DFT results

Within r²SCAN, interstitial O near the Si(001)/Si<sub>2</sub>N<sub>2</sub>O interface (interface 2, 1.8 Å deep in Si, 2 bonded Si neighbours when charged 0, 2 when charged -2) (remark: one site in one model; shallow levels aren't counted) is found to have a stable charge q for E<sub>V</sub> ≤ E<sub>F</sub> ≤ E<sub>C</sub> of Si of 0.00 e.

interstitial O near the interface of Hf0.5Zr0.5O2/SiO2 on Si(001) (3.3 Å into the amorphous Hf0.5Zr0.5O2 from interface 3, the second interface of SiO2 with Hf0.5Zr0.5O2, bonded to 1 Hf + 2 Zr at charge -2) was studied in r²SCAN (remark: one site in one model; shallow levels aren't counted; includes a wider rearrangement of the stack; the defect moves or rebonds away from this site), where its stable charge q for E<sub>V</sub> ≤ E<sub>F</sub> ≤ E<sub>C</sub> of Si equals -2 e.

a regular Hf atom (as a self-trapping site) near the interface of HfO2/nitrided SiO2 on Si(001) (3.3 Å into the amorphous HfO2 from interface 3, the second interface of SiO2 with HfO2, at a site bonded to 5 O) was studied in HISS (remark: one site in one model; shallow levels aren't counted), where its stable charge q for E<sub>V</sub> ≤ E<sub>F</sub> ≤ E<sub>C</sub> of Si equals 0.00 e.

interstitial O near the SiO<sub>2</sub>/(001) Si interface stretched biaxially by 1.5% (0.5 Å into the Si from interface 1, bonded to 2 Si at charge 0) was studied in TASK (remark: one site in one model; shallow levels aren't counted; includes a wider rearrangement of the stack; the defect moves or rebonds away from this site), where its stable charge q for E<sub>V</sub> ≤ E<sub>F</sub> ≤ E<sub>C</sub> of Si equals 0.00 e.

Within HSE, an O vacancy with added H and OH near the interface of Si4O5N2 on Si(001) (0.3 Å into the amorphous Si4O5N2 from interface 1) (remark: one site in one model; shallow levels aren't counted; a lower structure may be missing; its depth differs with its charge) is found to have a stable charge q for E<sub>V</sub> ≤ E<sub>F</sub> ≤ E<sub>C</sub> of Si of 0.00 e.

interstitial H near the Si(111)/Si<sub>3</sub>N<sub>4</sub> interface (interface 2, 2.4 Å deep in Si, 1 bonded Si neighbours when charged +1, 1 when charged -1) was studied in r²SCAN (remark: one site in one model; shallow levels aren't counted), where its stable charge q for E<sub>V</sub> ≤ E<sub>F</sub> ≤ E<sub>C</sub> of Si equals 1 e.

Within HSE, a Si dangling bond (backed by two Si and one O) with added O near the interface of HfO2 on Si(001) (0.6 Å into the Si from interface 2, the lower (001) face of Si against HfO2) (remark: one site in one model; shallow levels aren't counted; a lower structure may be missing; the passivant also bonds to other atoms) is found to have a stable charge q for E<sub>V</sub> ≤ E<sub>F</sub> ≤ E<sub>C</sub> of Si of -1 e.

Within HSE, V_O near the interfaces of an Al<sub>2</sub>O<sub>3</sub>/SiO<sub>2</sub> bilayer on Si(001) (1.4 Å deep in a-SiO<sub>2</sub> on the lower Si(001) face, interface 4, 2 Si neighbours) (remark: one site in one model; shallow levels aren't counted) is found to have a stable charge q for E<sub>V</sub> ≤ E<sub>F</sub> ≤ E<sub>C</sub> of Si of 0.00 e.